[DFT-r2SCAN] SrAuAs (strontium gold arsenide) (P63/mmc): lowest ω_opt(Γ) (< 0 if imaginary) = 51.88 1/cm
[DFT-PBEsol] BiSbSTe2, sheet, +4.5% in-plane biaxial strain: lowest ω_opt(Γ) (< 0 if imaginary) = 37.34 1/cm
[DFT-PBEsol] In2GaPAs2 (P3m1), uniaxially strained by +2% along [0001]: lowest ω_opt(Γ) (< 0 if imaginary) = 45.88 1/cm
[PET-OMat-S (machine-learned potential)] GdCoAgB2 (gadolinium cobalt silver boride) (I-4m2): lowest ω_opt(Γ) (< 0 if imaginary) = 103.9 1/cm
[DFT-PBE] cubic fluorite SnO2: lowest ω_opt(Γ) (< 0 if imaginary) = 295.0 1/cm
[rigid-ion Morse (force field)] BaCaZr2O6 (barium calcium zirconium oxide) (Amm2): lowest ω_opt(Γ) (< 0 if imaginary) = -67.86 1/cm
[DFT-r2SCAN] In2PAs (P-4m2), +2.25% shear strain between [001] and [100]: lowest ω_opt(Γ) (< 0 if imaginary) = 61.03 1/cm
[PET-OMat-S+D3(BJ) (machine-learned potential)] PbZnSe2 (lead zinc selenide), sheet, +3% in-plane biaxial strain: lowest ω_opt(Γ) (< 0 if imaginary) = 21.09 1/cm